{"compound": "Cu1 Pt1", "space_group": "P4/mmm, tetragonal", "method": "GGA-PBEsol", "remark": "doubtful: the cell and its end members may not have kept one structure", "ΔH_mix from the Fm-3m end members Pt and Cu [meV per atom]": -115.2}